First-principles data

- a-ZrO2/a-SiO2 interface with a nearby oxygen vacancy, 4.0 Å into the amorphous ZrO2 from interface 2, at a site bonded to 3 Zr: HSE06 (remark: one site in one model; a nearby site is lower; a lower state of another sort isn't counted; a lower structure may be missing; this method missed its lab check; includes rebonding) vertical charge transition level above the VBM of amorphous ZrO2 (charge +2 → +1) 4.18 eV, E_relax after vertical transition (+2 → +1) 1.19 eV, vertical charge transition level above the VBM of amorphous ZrO2 (charge +1 → +2) 1.76 eV, E_relax after vertical transition (+1 → +2) 1.23 eV, ΔQ (+2/+1) 6.1 amu^½ Å